CaNiBN (space group P4/nmm) / r2SCAN / formation energy -0.98 eV/atom
Ni2GeO4 (nickel germanate) (space group No. 227) / HSE06 / theoretical min. direct gap 3.94 eV / crystal density 6.06 g/cm³ / formation energy ΔEcp relative to the most competing phases -50 meV per atom
Ba2Sr(PO4)2 (space group No. 166) / derived from AFQMC on cohesion (with the RPA's size correction) / electron correlation contribution to the cohesive energy 2.01 eV/atom
D019 WCo3 (10-10) surface / r2SCAN / WF 4.73 eV
Sc3S2 (space group R-3m) / r2SCAN (remark: the magnetic order is undecided) / net spin moment 0.00 μ_B/atom
FeCoAl2 (space group No. 123) / r2SCAN / largest site-resolved magnetic moment 1.74 μB / μ_0M_s 0.21 T / magnitude of the spin polarization at the Fermi level 56 %
Na2O2 (sodium peroxide) (space group No. 71) / HSE06 / theoretical min. direct gap 4.20 eV
Na2MgBr4 (001) surface (space group No. 65) / r2SCAN / specific surface energy 0.22 J m-2